Calculated properties

* LiSr2ReO6 (I4/m), (101) surface: r2SCAN+rVV10 (remark: may be polar) surface energy 1.1 J/m2
* Li₄CdIn₃(1 0 0) (P4̄m2): r2SCAN+rVV10 surface energy 0.8 J/m2
* A-type Dy₂O₃(0001): r2SCAN+rVV10 surface energy 1.2 J/m2
* Rb2CdO2 (Pbcn), (010) surface: r2SCAN surface energy 0.4 J/m2
* Pd₄InGe(1 1 1) (Pnma): r2SCAN surface energy 1.2 J/m2
* BiS₂(0 0 1) (C2/m): r2SCAN+D4 surface energy 0.3 J/m2
* Cu₂TeSe₂(1 1 1̄) (C2/m): r2SCAN+rVV10 (remark: perhaps lowered by a distortion) surface energy 0.1 J/m2
* WCl₄(1 0 0) (C2/m): r2SCAN+rVV10 surface energy 0.1 J/m2
* Zn₂Al₂S₅(1 0 1̄) (P2₁): r2SCAN surface energy 0.3 J/m2
* SrPtIn (Pnma), (210) surface: r2SCAN surface energy 0.7 J/m2
* ScB₃O₆(1 1 1̄) (C2): r2SCAN surface energy 0.8 J/m2
* Hf₅Al₂C₃(011̄5) (R3̄m): r2SCAN surface energy 2.2 J/m2
* Y₂FeCrO₆(0 0 1) (P2₁/c): r2SCAN surface energy 1.5 J/m2
* LiMgIn(101̄2) (P3m1): r2SCAN (remark: perhaps lowered by a distortion) surface energy 0.6 J/m2
* PaSc3Os4 (Im-3m), (110) surface: r2SCAN surface energy 2.2 J/m2
* TiWB3 (Cmcm), (111) surface: r2SCAN surface energy 2.9 J/m2
* Cd₆GeO₈(3 1 1) (Fm3̄m): r2SCAN surface energy 1.2 J/m2
* SrCaPrSbO₆(1 1 2) (P1̄): r2SCAN surface energy 1.2 J/m2
* PbLu₂Te₄(0 0 1) (P2/m): r2SCAN+rVV10 (remark: may be polar) surface energy 0.7 J/m2
* Sc₆SiS₅(1 0 1̄) (C2/m): r2SCAN surface energy 0.7 J/m2
* Ta₈W(3 0 1) (I4/mmm): r2SCAN+rVV10 surface energy 3.0 J/m2
* Ag2TeI4 (C2/m), (110) surface: r2SCAN+rVV10 surface energy 0.1 J/m2
* Ca₂Au₇Al₃(112̄3) (P6̄m2), different surface termination: r2SCAN surface energy 0.8 J/m2
* Ag₂HgSiSeS₃(2 3 0) (Pc): r2SCAN (remark: perhaps lowered by a distortion) surface energy 0.2 J/m2